Computed values

PBEsol on HSE06 geometries predicts that the (Mg_Zn–V_Zn) defect complex in indium gallium zinc oxide in P2/m (Ga and Zn ordered in rows, charge -1, spin 1/2, about C1 symmetry, nucleus: In with 6 O at 2.09 to 2.24 Å, 4.73 Å from the atom with the most spin) (remark: this charge is never the stable one; the isotropic part lacks core polarization) has an isotropic part of the ¹¹⁵In hyperfine interaction of -44.7 MHz and a b(¹¹⁵In) (A∥ = a + 2b) of 1.35 MHz.

PBEsol gives the band of the symmetric C-H stretch of CH3 bonded to N (2 modes per cell) at the reacting site after the step O-H* + Mo(NtBu)2(NMe2)2 → O-Mo(NtBu)2(NMe2)* + HNMe2 on low-cristobalite SiO2(101) (single-silanol coverage: 4.9 nm⁻²) (1.6 nm² cell) (remark: such values missed their lab check in r2SCAN+rVV10; the product may have lower forms) a harmonic freq. (intensity-weighted avg.) of 2894 cm^-1.